First-principles data

HSE06 run on RhAuSn2 (P-3m1, no. 164) finished: density of states within about 0.4 eV of the Fermi level = 0.380 states/eV per atom
HSE06 run on ordered In0.6Ga0.4Te0.6Se0.4 (100) (I4/mmm, no. 139), 8.3 Å film finished: work function = 4.82 eV
HSE06 run on SrSn2Te3 (110) (Pmc2_1, no. 26), 4.0 Å film finished: calculated smallest direct gap = 1.825 eV
PBEsol run on BaIn2Sb (P4mm, no. 99), neutral missing In atom, 32-atom cell finished: density of states within about 0.4 eV of the Fermi level = 0.294 states/eV per atom
r2SCAN+rVV10 run on HfGeO4 (101) (I4_1/a, no. 88), 13.2 Å film finished: calculated smallest direct gap = 4.179 eV
GAM run on ScGaN2 (R-3m) (remark: doubtful: it includes the strain energy of another functional's geometry) finished: formation energy = -0.44 eV per atom
HSE06 run on TiCrN2 (P-3m1, no. 164), substitutional In impurity at the Cr site (site 2 of 2), 1 in 12 (remark: not the ground state) finished: substitution energy = 2.74 eV
r2SCAN run on Ti2VO6 (P4_2/mnm, no. 136), neutral missing O atom (site 1 of 2), 36-atom cell finished: net spin moment of the cell = 6 μB, largest spin moment on one atom = 1.407 μB
r2SCAN+D3(BJ)-ATM run on In5GaSe3S3 (Cm) finished: formation energy = -0.70 eV per atom
MACE-MPA-0 (machine-learned potential) run on Cu5O8 (F-43m) finished: longitudinal speed of sound in a polycrystal = 5.458 km/s, transverse speed of sound in a polycrystal = 2.341 km/s, elastic Debye temperature = 355.5 K
HSE12s run on BaSn2Te3 (P-1), (010) surface, 20.9 Å film finished: electron affinity = 4.64 eV
PBEsol run on CaAuAl (P4/nmm, no. 129) finished: formation energy = -0.67 eV per atom